{"compound": "intermetallic CuZn₃", "space_group": "P6₃/mmc", "method": "DFT (PBEsol)", "phonon-limited (1/ρ)(dρ/dT) at T = 300 K [% per K]": 0.36}
{"compound": "TlZr₂C MAX phase", "method": "DFT (PBEsol)", "phonon-limited (1/ρ)(dρ/dT) at T = 300 K [% per K]": 0.39}
{"compound": "TlHf₂C MAX phase", "method": "DFT (PBEsol)", "phonon-limited (1/ρ)(dρ/dT) at T = 300 K [% per K]": 0.38}